Computed values

[PBEsol on HSE06 geometries] wurtzite zinc oxide, palladium incorporated on the zinc sublattice (Pd(Zn)), charge 0, spin 1, about Cs symmetry, nucleus: Zn with 4 O at 1.97 to 1.98 Å, 3.2 Å from the atom with the most spin (remark: the isotropic part lacks core polarization): isotropic ⁶⁷Zn hyperfine coupling a = -2.06 MHz, axial ⁶⁷Zn hyperfine coupling b (A∥ = a + 2b) = -0.29 MHz
[r2SCAN on HSE06 geometries] rutile tin dioxide, aluminum incorporated on the tin sublattice neighboring zinc incorporated on the tin sublattice (Al(Sn)–Zn(Sn)), charge -2, spin 1/2, about Cs symmetry, nucleus: Zn with 5 O at 2.04 to 2.10 Å, part of the defect, 2.35 Å from the atom with the most spin (remark: the isotropic part lacks core polarization): isotropic ⁶⁷Zn hyperfine coupling a = -4.47 MHz, axial ⁶⁷Zn hyperfine coupling b (A∥ = a + 2b) = -0.18 MHz